When interstitial Ru in amorphous Cu50Ta50 (starting positions at the largest voids, after relaxation, mean over sites) is calculated with RPBE on r2SCAN geometries (remark: not checked against measurements; a learned potential made the glass; other atoms move most in some hops), the E_sol at the TS of the minimum-barrier hop (vs. bulk Ru) is 1.04 eV. When interstitial Ru in amorphous Pd80Si20 (starting positions at the largest voids, after relaxation, mean over sites) is calculated with r²SCAN (remark: not checked against measurements; a learned potential made the glass; other atoms move most in some hops; the electronic state varies in some hops), the E_sol at the TS of the minimum-barrier hop (vs. bulk Ru) is 2.60 eV. We ran PBEsol on r2SCAN geometries on interstitial Cu in amorphous Cu50Zr50 (starting positions at the largest voids, after relaxation, mean over sites) (remark: not checked against measurements; a learned potential made the glass; other atoms move most in some hops) and found that its E_sol at the TS of the minimum-barrier hop (vs. bulk Cu) is 0.79 eV. When interstitial Hf in amorphous Ru50Ta50 (starting positions at the largest voids, after relaxation, mean over sites) is calculated with RPBE on r2SCAN geometries (remark: not checked against measurements; a learned potential made the glass; some hops end in hardly any well), the E_sol at the TS of the minimum-barrier hop (vs. bulk Hf) is 1.87 eV. When an extra Pd atom in amorphous Ru50Ta50 (relaxed from the largest voids, mean over sites) is calculated with PBEsol on r2SCAN geometries (remark: not checked against measurements; a learned potential made the glass; other atoms move most in some hops), the E_sol at the TS of the minimum-barrier hop (vs. bulk Pd) is 1.09 eV. We ran r²SCAN on an extra Rh atom in amorphous Ni50Ta50 (relaxed from the largest voids, mean over sites) (remark: not checked against measurements; a learned potential made the glass; other atoms move most in some hops) and found that its E_sol at the TS of the minimum-barrier hop (vs. bulk Rh) is 1.17 eV. When interstitial Mo in amorphous Ru50Ti50 (starting positions at the largest voids, after relaxation, mean over sites) is calculated with RPBE on r2SCAN geometries (remark: not checked against measurements; a learned potential made the glass), the E_sol at the TS of the minimum-barrier hop (vs. bulk Mo) is 1.98 eV. We ran RPBE on r2SCAN geometries on an extra Al atom in amorphous Pd80Si20 (relaxed from the largest voids, mean over sites) (remark: not checked against measurements; a learned potential made the glass; other atoms move most in some hops) and found that its E_sol at the TS of the minimum-barrier hop (vs. bulk Al) is -0.82 eV. When interstitial Si in amorphous Cu50Ta50 (starting positions at the largest voids, after relaxation, mean over sites) is calculated with r²SCAN (remark: not checked against measurements; a learned potential made the glass; other atoms move most in some hops), the E_sol at the TS of the minimum-barrier hop (vs. bulk Si) is 0.11 eV. We ran r²SCAN on an extra Mo atom in amorphous Ni55W45 (relaxed from the largest voids, mean over sites) (remark: not checked against measurements; a learned potential made the glass; other atoms move most in some hops) and found that its E_sol at the TS of the minimum-barrier hop (vs. bulk Mo) is 2.92 eV. When an extra La atom in amorphous Ru50Ta50 (relaxed from the largest voids, mean over sites) is calculated with PBEsol on r2SCAN geometries (remark: not checked against measurements; a learned potential made the glass; other atoms move most in some hops), the E_sol at the TS of the minimum-barrier hop (vs. bulk La) is 3.48 eV. When interstitial Rh in amorphous Cu50Zr50 (starting positions at the largest voids, after relaxation, mean over sites) is calculated with PBEsol on r2SCAN geometries (remark: not checked against measurements; a learned potential made the glass; other atoms move most in some hops), the E_sol at the TS of the minimum-barrier hop (vs. bulk Rh) is -0.24 eV. We ran r²SCAN on interstitial W in amorphous Ru50Zr50 (starting positions at the largest voids, after relaxation, mean over sites) (remark: not checked against measurements; a learned potential made the glass; other atoms move most in some hops) and found that its E_sol at the TS of the minimum-barrier hop (vs. bulk W) is 2.31 eV. We ran r²SCAN on interstitial Cu in amorphous Ni60Nb40 (starting positions at the largest voids, after relaxation, mean over sites) (remark: not checked against measurements; a learned potential made the glass; other atoms move most in some hops) and found that its E_sol at the TS of the minimum-barrier hop (vs. bulk Cu) is 1.82 eV. We ran RPBE on r2SCAN geometries on interstitial Ru in amorphous Ru70Ta30 (starting positions at the largest voids, after relaxation, mean over sites) (remark: not checked against measurements; a learned potential made the glass; other atoms move most in some hops) and found that its E_sol at the TS of the minimum-barrier hop (vs. bulk Ru) is 1.78 eV. When interstitial W in amorphous Ru50Ta50 (starting positions at the largest voids, after relaxation, mean over sites) is calculated with RPBE on r2SCAN geometries (remark: not checked against measurements; a learned potential made the glass; some hops end in hardly any well), the E_sol at the TS of the minimum-barrier hop (vs. bulk W) is 2.42 eV. We ran RPBE on r2SCAN geometries on an extra Ti atom in amorphous Ru70Ta30 (relaxed from the largest voids, mean over sites) (remark: not checked against measurements; a learned potential made the glass; some hops end in hardly any well) and found that its E_sol at the TS of the minimum-barrier hop (vs. bulk Ti) is 0.80 eV.